With vdW-DF2, we obtain for MeNH2 adsorbed on bare Cu(111) (molecular adsorption, coverage 1.14 nm⁻²) a shortest N-Cu bond length between adsorbate and surface of 2.21 Å.